Task: estimate the r²SCAN result for ordered Ba₁.₅Ca₁.₅CrN₄ [P2₁2₁2₁, no. 19].
Answer: convex hull distance ΔE_hull 0.0 meV atom⁻¹, E_coh 4.73 eV per atom and mass per unit volume 4.61 g/cm3

Q: What does r²SCAN give for Co₆MoTi [Pmm2, no. 25]?
A: The N(EF) is 0.80 per eV per atom.

Task: estimate the r²SCAN with spin–orbit coupling result for O₃SrZr [R3̄c, no. 167].
Answer: magnitude of the valence-band spin splitting 0.00 meV, linear spin-splitting coefficient for holes 0.00 eV Å, conduction band spin-splitting energy 0.00 meV and spin-splitting coefficient αCB 0.00 eV Å

Q: What does r²SCAN shifted to the HSE06 gap give for InGa7O12 [P-1]?
A: The direct absorption edge (α = 1 μm⁻¹) is 4.08 eV, the theoretical E_onset − Eg is 0.14 eV, the direct absorption edge (α = 10 μm⁻¹) is 5.21 eV, the direct absorption coefficient at 589 nm is 0.00 per μm and the limiting efficiency of a 0.5-micrometre-thick solar cell based on the direct absorption spectrum is 0.0 %.